Calculated properties

Tl3Ba3HfIrTa4O18 in P-3m1 | DFT (r2SCAN) | atomic volume: 13.5 Å^3/atom
ScNbF7 in #69 | r2SCAN+rVV10 | atomic volume: 13.2 Å^3/atom